DFT results

ordered W0.75Mo0.25O3 (P4, tetragonal) by DFT (PBEsol) -> a 5.224 angstrom, unit-cell edge length c 7.922 angstrom, density 6.448 g/cm3, mean distance to the closest neighbouring atom 1.818 angstrom